First-principles data

Formula; Space group; System; Functional; Remark; Result
unimolecular decomposition of GaCl2(OCH2CF3)(g) to GaCl(OCH2CF3)(g) and Cl(g); -; -; r2SCAN-D4//ωB97X-D3(BJ); not checked against measurements; bond dissociation energy at 0 K 4.17 eV
amorphous In-Ga-Zn oxide (In:Ga:Zn = 1:1:4); -; "Zn atom (bonded to 4 O; to 5 O without the defect; 3.81 Å from the defect) at interstitial H (charge -1; as a hydroxyl; nearest metals Zn at 2.5 Å, Zn at 2.6 Å, In at 2.7 Å, In at 2.8 Å and Zn at 2.9 Å)"; DFT-r2SCAN; "not checked against measurements; a learned potential made the glass; it may ionize in a larger cell; metals trap two of the electrons, and in HSE06 such forms are almost never as stable as charge +1; without the cell's charged background, about 0.2 eV higher per unit of positive charge; with the core hole its sign may differ"; "Zn 1s binding energy shift in the initial-state approximation, relative to the Zn mean in the pristine film 0.15 eV; Zn 1s binding energy shift without final-state effects, relative to the same atom in the absence of the defect -0.01 eV"
a-In-Zn-O (cation ratio In:Zn = 1:1); -; "O atom (bonded to 4 In; 3.70 Å from the defect) at interstitial H (charge +1; as a hydroxyl; nearest metals Zn at 2.4 Å, Zn at 2.6 Å, In at 2.6 Å, In at 2.8 Å and In at 3.0 Å)"; HSE06 on r2SCAN geometries; "such values missed their lab check; a learned potential made the glass"; C_Q(¹⁷O) 2.03 MHz
single Cr adatom on freestanding graphene with a divacancy passivated by 4 H atoms, one per edge atom; -; at its deepest site; r2SCAN+rVV10; a lower state that displaces an atom of the sheet isn't counted; "out-of-plane distance from the centre plane of the sheet 0.52 Å; Q_B(Cr) 1.16 e; nearest-neighbor Cr–H distance 1.89 Å; nearest-neighbor Cr–C distance 2.03 Å"
an isolated pair of neutral Ne and V atoms; -; lowest electronic state found; scalar-relativistic r2SCAN; -; highest occupied molecular orbital energy at a separation of 2.6 Å -2.75 eV
Co adsorbed on free-standing single-layer 2H-WS2; -; -; DFT-HSE06; -; "preferred charge state when the Fermi level lies at the middle of the band gap 1 e; maximum stable charge state 1 e; q_min (stable charge states) 0.00 e"
bare W(110) surface; -; "reaction [C5H14NSi]* + HfCl4 → Cl* + [C5H14NSi]HfCl3* at a full inhibitor layer of (dimethylamino)trimethylsilane (bound by SiMe3(NMe2) → SiC5H14N* + ½ H2; 2.0 per nm²), 1.48 nm² cell"; r2SCAN+rVV10; -; "Bader charge of the reacting W atom at the transition state 0.11 e; Bader charge of the reacting N atom at the transition state -1.54 e; Bader charge of the reacting Hf atom at the transition state 1.93 e; Bader charge of the reacting Cl atom at the transition state -0.64 e"
O vacancy holding two H in amorphous In-Ga-Zn oxide (In:Ga:Zn = 4:1:1); -; mean over sites; DD-PBE0; "a learned potential made the glass; not checked against measurements"; "(2+/0) CTL below the CBM -0.59 eV; CTL (+2/0) depth from the CBM, including any downhill hop at each charge -0.56 eV"
*CH3NC(CH3)O → *CH3C(O)NCH2 + *H over Rh(111); -; -; harmonic transition-state theory on RPBE//rev-vdW-DF2; -; "lg(k_fwd/s⁻¹) at 200 °C 3.9; lg(k_fwd/s⁻¹) at 300 °C 5.4; lg(k_fwd/s⁻¹) at 400 °C 6.4; base-10 logarithm of the per-site reverse rate constant in s⁻¹ at 300 °C and unit coverages 6.3"
amorphous WO3 with 4.1 OH/nm² (model of the native oxide on W); -; "reaction O-H* + Ru(EtCp)2 → O-Ru(EtCp)* + EtCpH (Ru(EtCp)2 = bis(ethylcyclopentadienyl)ruthenium) at a full inhibitor layer of butylphosphonic acid (bound by BuPO3H2 + OH* → PC4H10O3* + H2O; 1.4 per nm²), less one molecule per cell,, 1.46 nm² cell, gas at 10 Pa"; transition-state theory on HSE06-D3(BJ)//r2SCAN+rVV10; "not checked against measurements; from a constrained structure, not a true saddle; one patch of a glass that a learned potential made; with estimated vibrations"; "Arrhenius activation energy of the reaction from the adsorbed state at 250 °C 1.54 eV; log10 k_fwd (k_fwd in s⁻¹, adsorbed reactant) at 250 °C -1.7; log10 of the reverse rate constant in s⁻¹ at 250 °C 13.0; log10 of the reactive sticking coefficient at 250 °C -7.3"
monoclinic HfO2(001) hydroxylated to 7.6 bridged OH groups/nm²; -; "Ta atom (in Cl4Ta; bonded to 4 Cl, and to 2 O of the surface) of the adsorbed product of the step O-H* + TaCl5 → O-TaCl4* + HCl, coverage 0.95 per nm²"; r2SCAN ΔSCF on r2SCAN+rVV10 geometries; "its lab check passed, but had no case like this; its calibration, in a metal, may not carry over; the product may have lower forms; less sure for a transition metal in a compound"; Ta 4f7/2 BE (vs. E_vac of the adsorbate-free surface, one-point calibration to experiment) 31.65 eV
cyclo-CH2CH2CH2CHCH adsorption structure on Ti5Si3(0001) with Si/Ti surface termination; -; -; RPBE//rev-vdW-DF2; "the same calculation in rev-vdW-DF2 missed its lab check on binding energies; its magnetic state may differ from rev-vdW-DF2's; the program warned about an electronic state"; "harmonic free energy of adsorption at 10 Pa and 200 °C 0.63 eV; harmonic free energy of adsorption at 10 Pa and 300 °C 0.91 eV; harmonic free energy of adsorption at 10 Pa and 400 °C 1.19 eV"
the gas-phase reaction CH3N(CH3)CHO → CH3N(CH3)CO + H; -; -; rev-vdW-DF2//PBE0-D3(BJ); not checked against measurements; ΔH_rxn at 298 K 387.6 kJ mol⁻¹
*CH3CH(CH)OH → *CH3CH(C)OH + *H over Co(0001); -; -; RPBE//rev-vdW-DF2; not checked against measurements; reaction energy with each species adsorbed separately -0.46 eV
hydroxylated monoclinic ZrO2(-111), with 4.5 bridging OH per nm²; -; reaction O-H* + HfCl4 → O-HfCl3* + HCl (first ligand exchange), 1.33 nm² cell; HSE06-D3(BJ)//r2SCAN+rVV10; "r2SCAN+rVV10 missed its lab check on barriers; a more strongly bound state lies off this path"; energy barrier measured from the adsorbed state 0.96 eV
Al1 Hf1; Cmcm; aluminum atoms randomly occupying hafnium lattice sites, 6.2 per 100 lattice sites, or 12% of the Hf sites, atoms at rest, averaged over directions; r2SCAN + Kubo-Greenwood on PBEsol geometries; not checked against measurements; "residual electrical resistivity 118 uOhm cm; ratio of residual resistivity ρ_0 to defect content 19 μΩ cm per % of sites"
reaction SeO2F2⁺(g) → SeOF2(g) + O⁺(g); -; -; ωB97M-V//ωB97X-D3(BJ); not checked against measurements; reaction energy for dissociation at 0 K 3.19 eV
selenium-doped GaAs (F-43m) with a dopant concentration of 3.4×10²⁰ atoms/cm³ (1.56% of the arsenic replaced); -; periodic array of neutral dopants, at the undoped r2SCAN lattice, no spin-orbit coupling; LAK on r2SCAN geometries; the same calculation in HSE06 missed its lab check; computed band gap change of the undoped host at the same electron concentration in a jellium background -0.004 eV
MIM structure with a monoclinic ZrO2(010) dielectric, TiN(001) electrodes and 5.5 × 10¹⁴ cm⁻² of excess O; -; "Ti atom (bonded to 3 O at 1.89 to 2.07 Å and 4 N at 2.16 to 2.41 Å; 0.7 Å outside the electrode's outer plane) in a stack"; DFT-r2SCAN; one small model of the interface; net atomic charge of Ti from Bader analysis of the ground state 2.15 e
acid dissociation [Ce(H3SiO4)(H2O)7]²⁺ ⇌ [Ce(H3SiO4)(OH)(H2O)6]⁺ + H⁺ in water; -; ligand, in any protonation state: silicate; ωB97M-V/C-PCM//B3LYP-D4 with no outer waters and a literature proton hydration energy; the same calculation in ωB97M-V/SMD missed its lab check; pKa value at 25 °C 6.4
dissociation of adsorbed SiH into adsorbed H and Si on Ru(10-15); -; -; harmonic transition-state theory on RPBE//rev-vdW-DF2; -; base-10 logarithm of the per-site reverse rate constant in s⁻¹ at 300 °C and unit coverages 9.5
dissociation of adsorbed H2O into adsorbed OH and H on O-covered, Si-terminated tetragonal MoSi2(112) (7.3 O nm⁻²); -; 1.24 nm² cell; RPBE//rev-vdW-DF2; "the surface itself rearranges; the layer rearranges into a lower form than its reference; the layer has a lower arrangement that the search missed; the barrier may be too high, as the path starts above the reactants' lowest state; counts from the reactant's rearranged layer; the top may be too high, as its layer is in a higher form than the reactant's; may include a further rebuilding of the surface"; "E_a from the adsorbed reactant 0.86 eV; reverse activation energy relative to the separately adsorbed products 2.18 eV"
Al at the Σ5 (210)[001] symmetric tilt grain boundary in fcc Ir; -; substituting for Ir 3.7 Å from the boundary plane, one solute atom per 0.83 nm²; DFT-r2SCAN; this method missed its lab check; E_seg relative to a substitutional site in bulk Ir (negative if bound) -0.03 eV
amorphous form of Ga2O3; -; "O vacancy (charge +1; the missing O was bonded to 2 Ga; nearest metals Ga at 1.9 Å, Ga at 2.9 Å, Ga at 3.1 Å, Ga at 3.4 Å and Ga at 3.5 Å)"; DFT-r2SCAN; "not checked against measurements; a learned potential made the glass; this form is never the stable one in HSE06"; "standard deviation σ of the entire In, Ga and H hyperfine pattern in ESR 189.8 mT; second-moment width √M_2 of the full In, Ga and H ESR hyperfine envelope omitting the nucleus with the largest share of M_2 2.2 mT; spin participation number divided by the number of atoms in the cell (N ≈ 180) 0.015"